With PBEsol (partly with r2SCAN force constants) + T-matrix, we obtain for Er on C's site in C (Fd-3m) (charge -1) (remark: not checked against measurements; from a small supercell, whose images affect the defect strongly) a resonance frequency for phonon scattering of 2.7 THz.
With B2GP-PLYP-D3(BJ)//ωB97X-D3(BJ), we obtain for gaseous WClBr (name: bromochlorotungsten) (remark: not checked against measurements; a ground state's spin is unsure) a VIE of 8.05 eV, an adiabatic ionization energy of 7.83 eV and a vertical EA of 1.81 eV.
Calculations on P-for-S substitution in a suspended 2H Janus MoSSe monolayer with HSE06 hybrid DFT (remark: such values missed their lab check) yield a charge-state transition level (+/0) referenced to the VBM of -0.21 eV, a charge-state transition level (+/0) under the CBM of 2.32 eV, a (+1/0) charge transition level relative to the vacuum level of -6.28 eV, a charge-state transition level (0/-) referenced to the VBM of 0.87 eV, a charge-state transition level (0/-) under the CBM of 1.23 eV and a (0/-1) charge transition level relative to the vacuum level of -5.20 eV.
With rev-vdW-DF2, we obtain for the reaction Mo(PhMe)2* + O* → Mo(cyclo[C(CH2)CHCHCHCHCH])(PhMe)* + OH* on Mo(110) (remark: this method puts whole depositions too far uphill) a ΔE_rxn (species adsorbed separately) of -2.45 eV.
With ωB97X-D3(BJ), we obtain for gaseous SnMe3(NHtBu) (name: (tert-butylamido)trimethyltin) an E_ZPE of 6.732 eV.
Calculations on the reaction O-H* + Ru(C6H6)(chd) → O-Ru(chd)(C6H6·H)* (Ru(C6H6)(chd) = (benzene)(1,3-cyclohexadiene)ruthenium) on amorphous HfO₂ with 6.7 OH/nm² (A = 1.19 nm² per cell) with ωB97M-V//r2SCAN+rVV10 (remark: r2SCAN+rVV10 missed its lab check on barriers; a lower path may exist; one patch of a glass that a learned potential made) yield an activation energy E_a referenced to the adsorbed state of 2.48 eV and an E_TS relative to the separated reactants of 1.09 eV.
With HSE06 (relaxed in HSE06), we obtain for N on O's site in amorphous InGaZnO4 (cooled at 270 K/ps) (at an O site originally bonded to Zn at 2.00 Å, Zn at 2.00 Å, In at 2.09 Å, Ga at 2.26 Å, Fermi level at the conduction band minimum, against ½N2 and ½O2) (remark: a learned potential made the glass; not checked against measurements, and a related check on crystals missed; one site in one model) a defect formation energy E^f[X^q] for q = 0 of 4.35 eV and a defect formation energy E^f[X^q] for q = -1 of 3.85 eV.
Calculations on a C atom (in C2H6Si; bonded to 3 H and Si; one of 2 alike) of the adsorbed product of the step O-H* + O-SiMe2(NMe2)* → (O)2SiMe2* + HNMe2 (earlier: SiMe2(NMe2)2 binds at O-H and loses NMe2 as HNMe2) on hydroxylated α-Al₂O₃(0001) slab carrying 15.3 bridging OH groups per square nanometer of surface (adsorption density 0.73 nm⁻²) with HSE06 ΔSCF on r2SCAN+rVV10 geometries (remark: not checked against measurements; the product may have lower forms) yield a C 1s photoemission peak shift on the binding-energy scale, taking C coordinated to 3 H and one Si in vapor-phase SiMe2(NMe2)2 as zero of -1.45 eV.